Simulation summary

| compound | case | method | remark | C_Q(¹⁷O) [MHz] | EFG asymmetry parameter η |
|---|---|---|---|---|---|
| amorphous InGaZnO<sub>4</sub> | O atom (bonded to 1 In, 1 Ga and 2 Zn; 3.61 Å from the defect) at interstitial H (charge +1; as a hydroxyl; nearest metals Ga at 2.4 Å, In at 2.6 Å, Ga at 2.8 Å, Ga at 2.9 Å and Zn at 3.0 Å) | r2SCAN | such values missed their lab check; a learned potential made the glass; includes a lasting rearrangement of the glass | 2.31 | 0.64 |